- Sn on In's site with added F near the interface of amorphous HfO2 on amorphous In2O3, 0.3 Å into the amorphous In2O3 from interface 1: HSE06 hybrid DFT (remark: one site in one model) total spin moment in charge state +1 1 μB, largest Hirshfeld atomic magnetic moment, on O, in charge state +1 0.54 μB
- vacant O site with NH introduced, near the interface of amorphous HfO2 on amorphous Al2O3, 0.1 Å into the amorphous Al2O3 from interface 1: HSE06 hybrid DFT (remark: one site in one model; the passivant doesn't stay bonded at the defect) total spin moment in charge state +5 1 μB, largest Hirshfeld atomic magnetic moment, on N, in charge state +5 0.56 μB